Computed values

Calculations on GaMg₂ [C2/m] with r2SCAN+rVV10 (remark: doubtful: it includes the strain energy of another functional's geometry) yield an energy relative to the P-62c structure of 83.01 meV/atom.